formula; symmetry; case; method; remark; result; measured
HfZrO4; I41md; point defect Bi_Hf, 1 out of 4; DFT-LDA; -; "M_tot per cell 0.999 μ_B; largest atomic spin magnetic moment 0.172 μ_B"; -
Co5Ga4Al; P4/mmm; -; GGA-PBEsol; -; enthalpy of formation -0.39 eV/atom; -
Mg3Cd2Zn3S8; Pm; point defect Vac_Mg^{0} (site 1 of 3), 32-atom cell, chemical potentials of the pure elements; MACE-MPA-0 (machine-learned potential); -; defect formation enthalpy ΔH_f 5.00 eV; -
Zr2Sn; I4/mmm; (110) surface, 13.1 Å film; r²SCAN; -; "average nearest-neighbour interatomic distance 3.031 Å; z_max − z_min of the slab's atomic positions 11.20 Å; shortest interatomic contact 3.001 Å"; -
Sn2AsTe; P-3m1; point defect P_Te (site 2 of 2), 1 out of 9; HSE; -; density of states N(E) averaged over approximately E_F ± 0.4 eV 0.395 states/eV per atom; -
KAuC2; P4/mmm; -; GGA-PBEsol; -; average volume per atom 23.2 A^3/atom; -
In3Ga3N4As2; Cm; point defect Vac_In^{0} (next to 1 N), 36-site supercell; r²SCAN; -; displacement d_max of the most displaced host atom 0.588 Å; -
hexagonal Sb2Te; P-3m1; -; r2SCAN+rVV10; -; "cell length a 4.312 Å; unit-cell parameter c 17.79 Å"; a = 4.274, c = 17.652 Å (trigonal)
Zr3Ta2WC6; P1; point defect C_i^{0}, 36-atom cell, chemical potentials of the pure elements; WC; doubtful: it includes the strain energy of another functional's geometry; defect formation enthalpy ΔH_f 4.57 eV; -
La2NBi; P4/nmm; (100) surface, 4.8 Å film; BEEF-vdW; doubtful: it includes the strain energy of another functional's geometry; surface energy σ 0.69 J/m²; -
Cs3KSc2In2O8; C2/m; -; r²SCAN; -; electron effective mass 0.51 m0; -
SrMg5Se5S; Cm; -; HSE; -; "direction-averaged hole mass m_h (harmonic mean) 0.441 m0; alloy formation enthalpy from the C2/m parent compounds SrMg5Se6 and SrMg5S6 6.546 meV/atom"; -
CdZnTe2; P3m1; point defect Te_Zn^{0}, 36-atom cell, chemical potentials of the pure elements; r²SCAN; -; defect formation enthalpy ΔH_f 2.69 eV; -
RuIr3; P63/mmc; -; HSE; -; density of states N(E) averaged over approximately E_F ± 0.4 eV 0.869 states/eV per atom; -
Ca2Ni; Pnma; -; GGA-PBEsol; -; "density of states N(E) averaged over approximately E_F ± 0.4 eV 0.799 states/eV per atom; G_Hill 14.46 GPa; VRH-averaged elastic modulus E 36.68 GPa; Poisson's ratio (Voigt–Reuss–Hill average) 0.268; v_L (polycrystal) 4.056 km/s; transverse wave speed c_T in a polycrystalline solid 2.283 km/s"; -
Sn2PtS2Se4; P3m1; neutral S-on-Se antisite (site 3 of 4), 63-atom cell, from the pure elements; optB88-vdW; doubtful: it includes the strain energy of another functional's geometry; defect formation enthalpy ΔH_f -0.20 eV; -
wurtzite MgTe; P63mc; vanadium atom occupying a Mg lattice site, 1 out of 18; GGA-PBEsol; -; theoretical energy of the lowest unoccupied state relative to the highest occupied state 0.000 eV; -
V8Pt; I4/mmm; (101) surface plane, 11.4 Å thick; HSE; -; E_vac − E_F 3.75 eV; -
BaSc2Pt2; I4/mmm; Zr substituting for Sc, 1 in 10; r²SCAN; -; energy of substitution 0.58 eV; -
Ce3TiSb5; P63/mcm; In substituting for Sb (8-fold site), 1 in 20; GGA-PBEsol; -; "cell length a 9.177 Å; unit-cell parameter c 6.141 Å; average distance from the dopant site to its 8 nearest neighbors 3.227 Å; volume change per atom -0.276 %"; -
LaTl5S4; P-1; point defect O_i^{0}, 30-atom cell, chemical potentials of the pure elements; r2SCAN+rVV10; -; defect formation enthalpy ΔH_f -0.55 eV; -
MgHf2Ni4Al; P-3m1; -; GGA-PBEsol; -; frequency of the lowest Γ-point optical mode (negative values denote imaginary frequencies) 97.87 cm⁻¹; -
KCd2Zn2As3; R-3m; (11-20) surface plane, 10.5 Å thick; HSE; -; ionization potential 4.35 eV; -
RuRh3Co2; P3m1; -; MACE-MPA-0 (machine-learned potential); -; "elastic constant C44 93.67 GPa; Poisson's ratio (Voigt–Reuss–Hill average) 0.293; v_L (polycrystal) 6.123 km/s; transverse wave speed c_T in a polycrystalline solid 3.316 km/s; Debye temperature Θ_D from the average sound velocity 466.0 K"; -